[r2SCAN] Lu7Zr8N16 (R-3m): volume = 12.9 Å3/atom
[r2SCAN] W2IrN (P-6m2): volume = 12.6 Å3/atom